DFT results

[PBEsol] Ag2Al2S3Se (C2, No. 5), chlorine substitutional on sulfur (site 1 of 2), sublattice concentration 1/12: theoretical widest band gap in the vicinity of the Fermi level = 1.320 eV, theoretical electronic gap between occupied and empty levels = 0.000 eV
[PBE0] C40 CrSi2 (P6222): theoretical widest band gap in the vicinity of the Fermi level = 1.988 eV, theoretical electronic gap between occupied and empty levels = 1.988 eV; vs expt.: band gap = 0.35 eV (C40, thermal gap, resistivity and Hall effect)
[HSE06] Cs3PdH5 (P4/mbm): theoretical widest band gap in the vicinity of the Fermi level = 3.172 eV, theoretical electronic gap between occupied and empty levels = 3.172 eV
[HSE06] NaBa3RuO6 (R-3c, No. 167), potassium substitutional on barium, sublattice concentration 1/12 (remark: not the ground state): theoretical widest band gap in the vicinity of the Fermi level = 1.754 eV, total spin magnetic moment of the cell = 11 μB, maximum local spin moment = 1.811 μB
[HSE06] Na2NbVS4 (P-6m2), neutral S vacancy (6-fold site), 32-atom cell (remark: doubtful: a missing or small moment may come from starting with too little spin, or none): theoretical widest band gap in the vicinity of the Fermi level = 0.313 eV, theoretical electronic gap between occupied and empty levels = 0.313 eV
[HSE06] Cd2Zn4S5Se (Pm), Al substituting for Cd (next to 3 S and 1 Se), 1 in 4: theoretical widest band gap in the vicinity of the Fermi level = 2.463 eV, theoretical electronic gap between occupied and empty levels = 0.000 eV
[HSE06] zincblende gallium mononitride, chromium substitutional on gallium, sublattice concentration 1/27 (remark: doubtful: the run may have ended in a false, metastable or unconverged electronic or spin state): theoretical widest band gap in the vicinity of the Fermi level = 1.522 eV; vs expt.: undoped GaN (cubic, F-43m): band gap = 3.3 eV
[HSE06] rhombohedral perovskite BiAlO3, gallium substitutional on aluminum, sublattice concentration 1/8: theoretical widest band gap in the vicinity of the Fermi level = 4.248 eV, theoretical electronic gap between occupied and empty levels = 4.248 eV